- SbOBr (space group P4/nmm, no. 129): r2SCAN+D3(BJ) hole effective mass mh* harmonically averaged over directions 0.727 m0
- Hf5TiC2N4 (space group C2/m, no. 12): PBEsol calculated E_gap 0.00 eV
- Nb3C2N (space group Immm): r2SCAN average volume per atom 11.1 Å³ per atom
- YZr7 (space group Immm): r2SCAN enthalpy of formation 0.02 eV atom⁻¹
- BaCa2CuSnSiO8 (space group P3, no. 143): PBEsol enthalpy of formation -2.31 eV atom⁻¹
- Ca2MgSe3 (space group Immm): HSE06 unit cell dimension a 4.074 Å, cell parameter along the b axis 5.843 Å, length of lattice vector c 12.25 Å, ρ_calc 3.889 g/cc, mean nearest-neighbour (NN) spacing 2.836 Å
- CdPb4S3Se2 (space group I4/mmm): AM05 (remark: doubtful: it includes the strain energy of another functional's geometry) enthalpy of formation -0.47 eV atom⁻¹
- Hf3Te2 (space group I4/mmm, no. 139): vdW-DF2 average volume per atom 28.0 Å³ per atom